Calculated properties

Compound & Symmetry & Method & Formation energy per atom [eV/atom] \\
\hline
YCo2Al2B & P4/mmm & r²SCAN & -0.47 \\
PdBiLaS₅ & P2₁/c & r2SCAN+rVV10 & -0.99 \\
MgBaB₈ & P4mm & r²SCAN & -0.27 \\
FeWSi & Cmcm & r²SCAN & -0.26 \\
V₄NaO₈ & Cm & r2SCAN+U & -2.44 \\
SrScO & Cmcm & r²SCAN & -1.90 \\
BiSeO2 & Pc & r2SCAN+rVV10 & -1.05 \\
FeMgCuO₃ & Cc & r2SCAN+U & -1.71 \\